Simulation summary

spin-polarised G₀W₀@HSE06 (with PBE+U's spin-orbit coupling added) run on layered LiCrO2 (space group R-3m, no. 166) finished: CBM spin splitting (G0W0+SOC, HSE06 starting point) = 0.00 eV, QP band gap Eg (G0W0/HSE06, with SOC) = 5.63 eV, energy of the lowest unoccupied d state above the CBM (G0W0 on HSE06, with SOC) = 0.00 eV
spin-polarised G₀W₀@HSE06 (with PBE+U's spin-orbit coupling added) run on Li2MnSnO4 (space group I-4m2, no. 119) finished: CBM spin splitting (G0W0+SOC, HSE06 starting point) = 0.00 eV, QP band gap Eg (G0W0/HSE06, with SOC) = 3.05 eV
spin-polarised G₀W₀@HSE06 (with PBE+U's spin-orbit coupling added) run on AgFeS2 (space group I-42d) finished: CBM spin splitting (G0W0+SOC, HSE06 starting point) = 0.00 eV, QP band gap Eg (G0W0/HSE06, with SOC) = 1.98 eV, energy of the lowest unoccupied d state above the CBM (G0W0 on HSE06, with SOC) = 0.00 eV
spin-polarised G₀W₀@HSE06 (with PBE+U's spin-orbit coupling added) run on fluorite-type CoF2 finished: CBM spin splitting (G0W0+SOC, HSE06 starting point) = 0.00 eV, QP band gap Eg (G0W0/HSE06, with SOC) = 7.33 eV, energy of the lowest unoccupied d state above the CBM (G0W0 on HSE06, with SOC) = 1.22 eV